Calculated properties

HfVS2Se2 (No. 12), 2D slab, 1-layer-thick film by rVV10 -> E_form -1.0 eV atom⁻¹
Ag6Cu (Immm) by DFT (PBEsol) (remark: doubtful: a reported test of magnetic order or of stability may not show what is said of it) -> E_form 0.0 eV atom⁻¹
vanadium(III) oxyfluoride (No. 92) by DFT (PBEsol) -> E_form -2.5 eV atom⁻¹
ScRuNiSi2 (No. 119) by SevenNet-0 (machine-learned potential) -> E_form -0.8 eV atom⁻¹
SrLa5In6 (No. 71) by MACE-MPA-0 (machine-learned potential) -> E_form -0.5 eV atom⁻¹
FeCoNi10 (No. 12) by DFT (PBEsol) (remark: doubtful: two programs disagree under PBEsol) -> E_form 0.0 eV atom⁻¹
Mo8Rh4Al3Ni (No. 139) by DFT (r2SCAN) -> E_form -0.1 eV atom⁻¹
Ca4CdAg3 (Im-3m) by PET-OMat-S (machine-learned potential) -> E_form -0.3 eV atom⁻¹
Ga8P6AsSb (No. 38) by hybrid DFT (HSE06) -> E_form -0.4 eV atom⁻¹
Ni5Pd3B4 (No. 8) by BEEF-vdW -> E_form -0.1 eV atom⁻¹
La3RhAg2In3 (No. 189) by optPBE-vdW (remark: doubtful: it includes the strain energy of another functional's geometry) -> E_form -0.5 eV atom⁻¹
YZr3 (No. 194) by PET-OMat-S (machine-learned potential) -> E_form 0.1 eV atom⁻¹
Zr3ScCo8Al4 (No. 221) by DFT (r2SCAN) -> E_form -0.4 eV atom⁻¹
AlIn3Ge4O14 (No. 166) by DFT (PBEsol) -> E_form -1.8 eV atom⁻¹
RuSn2 (No. 140) by MS-B86bl (remark: doubtful: it includes the strain energy of another functional's geometry) -> E_form -0.2 eV atom⁻¹
In3P2As (No. 25) by WC (remark: doubtful: it includes the strain energy of another functional's geometry) -> E_form -0.2 eV atom⁻¹
Nb2TiSe6 (No. 12), 2D slab, 1-layer-thick film by r²SCAN+rVV10 -> E_form -1.0 eV atom⁻¹
CsNa2TaSe2S2 (No. 42) by DFT (r2SCAN) -> E_form -1.3 eV atom⁻¹
K2Sn3Te5 (C2/m) by SevenNet-l3i5+D3(BJ) (machine-learned potential) -> E_form -0.5 eV atom⁻¹
AgCu9 (No. 123) by r²SCAN+D3(BJ)-ATM (remark: doubtful: it includes the strain energy of another functional's geometry) -> E_form 0.1 eV atom⁻¹
Zn4SSePoTe (No. 82) by PET-MAD-S 1.6 (machine-learned potential) -> E_form -0.6 eV atom⁻¹
Y3PtGa3Sn2 (No. 189) by hybrid DFT (HSE06) (remark: doubtful: it includes the strain energy of another functional's geometry) -> E_form -0.9 eV atom⁻¹
Ta6FeAlGa (No. 174) by LAK (remark: doubtful: it includes the strain energy of another functional's geometry) -> E_form -0.1 eV atom⁻¹
Cr8Ru5 (No. 166) by hybrid DFT (HSE06) (remark: doubtful: it includes the strain energy of another functional's geometry) -> E_form 0.8 eV atom⁻¹